DFT results

According to LAK ΔSCF on r2SCAN geometries, the nearest metal to an H on metal at an O vacancy holding two H (charge +2) in a-InGaZnO4 model prepared by cooling at 3 K/ps (remark: not checked against measurements; a learned potential made the glass; without the cell's charged background, about 0.2 eV higher per unit of positive charge; some sites include a lasting rearrangement of the glass) has a core-level Ga 2p binding-energy shift (relative to its element's mean in the defect-free film, mean over 5 sites where that is Ga) of 0.22 eV, a core-level Ga 2p binding-energy shift (relative to its element's mean in the defect-free film, lowest of 5 sites where that is Ga) of -0.04 eV and a core-level Ga 2p binding-energy shift (relative to its element's mean in the defect-free film, highest of 5 sites where that is Ga) of 0.44 eV.